First-principles data

gaseous Hf(OtBu)2, name: bis(tert-butoxo)hafnium
functional: ωB97M-V//ωB97X-D3(BJ)
weight of Hf-centered 5d orbitals in the relaxed anion's excess-electron orbital: 97 %
RMS radius of the excess-electron orbital in the relaxed anion: 1.6 Å

gaseous HfCl(OMe), name: chloro(methoxo)hafnium
functional: ωB97M-V//ωB97X-D3(BJ)
weight of Hf-centered 5d orbitals in the relaxed anion's excess-electron orbital: 94 %
contribution from outside the free atoms' occupied shells to the extra electron's orbital in the optimised anion: 5 %
RMS radius of the excess-electron orbital in the relaxed anion: 1.6 Å

gaseous Hf(vinyl)Cl3, name: trichloro(vinyl)hafnium
functional: ωB97M-V//ωB97X-D3(BJ)
weight of Hf-centered 5d orbitals in the relaxed anion's excess-electron orbital: 63 %
weight of Hf-centered 6s orbitals in the relaxed anion's excess-electron orbital: 14 %
weight of Cl-centered 3p orbitals in the relaxed anion's excess-electron orbital: 7 %
weight of C-centered 2p orbitals in the relaxed anion's excess-electron orbital: 7 %
contribution from outside the free atoms' occupied shells to the extra electron's orbital in the optimised anion: 9 %
RMS radius of the excess-electron orbital in the relaxed anion: 1.9 Å

gaseous HfCl3(OiPr), name: trichloro(isopropoxo)hafnium
functional: ωB97M-V//ωB97X-D3(BJ)
weight of Hf-centered 5d orbitals in the relaxed anion's excess-electron orbital: 59 %
weight of Hf-centered 6s orbitals in the relaxed anion's excess-electron orbital: 25 %
weight of Cl-centered 3p orbitals in the relaxed anion's excess-electron orbital: 7 %
contribution from outside the free atoms' occupied shells to the extra electron's orbital in the optimised anion: 8 %
RMS radius of the excess-electron orbital in the relaxed anion: 1.8 Å

gaseous HfCl3(OEt), name: trichloro(ethoxo)hafnium
functional: ωB97M-V//ωB97X-D3(BJ)
weight of Hf-centered 5d orbitals in the relaxed anion's excess-electron orbital: 59 %
weight of Hf-centered 6s orbitals in the relaxed anion's excess-electron orbital: 25 %
weight of Cl-centered 3p orbitals in the relaxed anion's excess-electron orbital: 7 %
contribution from outside the free atoms' occupied shells to the extra electron's orbital in the optimised anion: 8 %
RMS radius of the excess-electron orbital in the relaxed anion: 1.8 Å

gaseous HfH(NMe2)3, name: tris(dimethylamido)hydridohafnium
functional: ωB97M-V//ωB97X-D3(BJ)
remark: more diffuse functions might bind the anion more; the ion is at best metastable
weight of Hf-centered 5d orbitals in the relaxed anion's excess-electron orbital: 54 %
weight of Hf-centered 6s orbitals in the relaxed anion's excess-electron orbital: 16 %
weight of N-centered 2p orbitals in the relaxed anion's excess-electron orbital: 4 %
contribution from outside the free atoms' occupied shells to the extra electron's orbital in the optimised anion: 18 %
RMS radius of the excess-electron orbital in the relaxed anion: 2.4 Å

gaseous HfH3Cl, name: chlorotrihydridohafnium
functional: ωB97M-V//ωB97X-D3(BJ)
weight of Hf-centered 5d orbitals in the relaxed anion's excess-electron orbital: 83 %
weight of Hf-centered 6s orbitals in the relaxed anion's excess-electron orbital: 7 %
contribution from outside the free atoms' occupied shells to the extra electron's orbital in the optimised anion: 7 %
RMS radius of the excess-electron orbital in the relaxed anion: 1.7 Å

gaseous HfCpCl2, name: dichloro(cyclopentadienyl)hafnium
functional: ωB97M-V//ωB97X-D3(BJ)
remark: a ground state's spin is unsure
weight of Hf-centered 5d orbitals in the relaxed anion's excess-electron orbital: 57 %
weight of Hf-centered 6s orbitals in the relaxed anion's excess-electron orbital: 22 %
weight of C-centered 2p orbitals in the relaxed anion's excess-electron orbital: 15 %
contribution from outside the free atoms' occupied shells to the extra electron's orbital in the optimised anion: 5 %
RMS radius of the excess-electron orbital in the relaxed anion: 2.0 Å

gaseous Hf(vinyl)4, name: tetravinylhafnium
functional: ωB97M-V//ωB97X-D3(BJ)
weight of Hf-centered 5d orbitals in the relaxed anion's excess-electron orbital: 54 %
weight of C-centered 2p orbitals in the relaxed anion's excess-electron orbital: 40 %
contribution from outside the free atoms' occupied shells to the extra electron's orbital in the optimised anion: 5 %
RMS radius of the excess-electron orbital in the relaxed anion: 2.5 Å

gaseous HfCp(OH)3, name: (cyclopentadienyl)trihydroxohafnium
functional: ωB97M-V//ωB97X-D3(BJ)
remark: the ion is at best metastable
weight of Hf-centered 5d orbitals in the relaxed anion's excess-electron orbital: 57 %
weight of Hf-centered 6s orbitals in the relaxed anion's excess-electron orbital: 28 %
weight of C-centered 2p orbitals in the relaxed anion's excess-electron orbital: 5 %
weight of O-centered 2p orbitals in the relaxed anion's excess-electron orbital: 4 %
contribution from outside the free atoms' occupied shells to the extra electron's orbital in the optimised anion: 5 %
RMS radius of the excess-electron orbital in the relaxed anion: 1.9 Å

gaseous HfCp2(OH)2, name: bis(cyclopentadienyl)dihydroxohafnium
functional: ωB97M-V//ωB97X-D3(BJ)
remark: more diffuse functions might bind the anion more; the ion is at best metastable
weight of Hf-centered 5d orbitals in the relaxed anion's excess-electron orbital: 51 %
weight of C-centered 2p orbitals in the relaxed anion's excess-electron orbital: 31 %
contribution from outside the free atoms' occupied shells to the extra electron's orbital in the optimised anion: 8 %
RMS radius of the excess-electron orbital in the relaxed anion: 2.1 Å

gaseous HfCpMe2, name: (cyclopentadienyl)dimethylhafnium
functional: ωB97M-V//ωB97X-D3(BJ)
weight of Hf-centered 5d orbitals in the relaxed anion's excess-electron orbital: 56 %
weight of Hf-centered 6s orbitals in the relaxed anion's excess-electron orbital: 22 %
weight of C-centered 2p orbitals in the relaxed anion's excess-electron orbital: 12 %
contribution from outside the free atoms' occupied shells to the extra electron's orbital in the optimised anion: 6 %
RMS radius of the excess-electron orbital in the relaxed anion: 2.3 Å

gaseous HfCl3Br, name: bromotrichlorohafnium
functional: ωB97M-V//ωB97X-D3(BJ)
weight of Hf-centered 5d orbitals in the relaxed anion's excess-electron orbital: 61 %
weight of Hf-centered 6s orbitals in the relaxed anion's excess-electron orbital: 18 %
weight of Cl-centered 3p orbitals in the relaxed anion's excess-electron orbital: 8 %
contribution from outside the free atoms' occupied shells to the extra electron's orbital in the optimised anion: 10 %
RMS radius of the excess-electron orbital in the relaxed anion: 1.8 Å

gaseous HfCl4(NHMe2), name: tetrachloro(dimethylamine)hafnium
functional: ωB97M-V//ωB97X-D3(BJ)
weight of Hf-centered 5d orbitals in the relaxed anion's excess-electron orbital: 64 %
weight of Hf-centered 6s orbitals in the relaxed anion's excess-electron orbital: 13 %
weight of Cl-centered 3p orbitals in the relaxed anion's excess-electron orbital: 10 %
contribution from outside the free atoms' occupied shells to the extra electron's orbital in the optimised anion: 12 %
RMS radius of the excess-electron orbital in the relaxed anion: 1.8 Å

gaseous HfF4(PMe3), name: tetrafluoro(trimethylphosphine)hafnium
functional: ωB97M-V//ωB97X-D3(BJ)
remark: the ion is at best metastable
weight of Hf-centered 5d orbitals in the relaxed anion's excess-electron orbital: 42 %
weight of Hf-centered 6s orbitals in the relaxed anion's excess-electron orbital: 16 %
weight of P-centered 3p orbitals in the relaxed anion's excess-electron orbital: 8 %
weight of F-centered 2p orbitals in the relaxed anion's excess-electron orbital: 5 %
weight of C-centered 2p orbitals in the relaxed anion's excess-electron orbital: 4 %
contribution from outside the free atoms' occupied shells to the extra electron's orbital in the optimised anion: 20 %

gaseous Hf(MeCp)Me, name: methyl(methylcyclopentadienyl)hafnium
functional: ωB97M-V//ωB97X-D3(BJ)
weight of Hf-centered 5d orbitals in the relaxed anion's excess-electron orbital: 76 %
weight of C-centered 2p orbitals in the relaxed anion's excess-electron orbital: 13 %
weight of Hf-centered 6s orbitals in the relaxed anion's excess-electron orbital: 7 %
RMS radius of the excess-electron orbital in the relaxed anion: 1.9 Å